Calculated properties

Q: What does r2SCAN with half a core hole give for an O atom (neighbours Ga at 1.88 Å (which has 4 O), Ga at 1.91 Å (4 O), In at 2.18 Å (5 O), In at 2.26 Å (5 O)) in In-Ga-O in the amorphous phase (In:Ga at. ratio 1:1) (quenched structure 8, no defects, broadening of 1 eV, energy axis shifted so the ZnO peak matches experiment) (remark: such values missed their lab check; a learned potential made the glass)?
A: The X-ray absorption onset E$_{onset}$ at the O K edge (0.25 Mb criterion) is 533.13 eV, the spectral centroid E$_{c}$ of the oxygen K-edge absorption in the range 528 to 548 eV is 539.20 eV, the O K-edge XAS peak position (1st of 2 peaks) is 537.0 eV and the O K-edge absorption peak energy (2nd of 2 peaks) is 540.9 eV.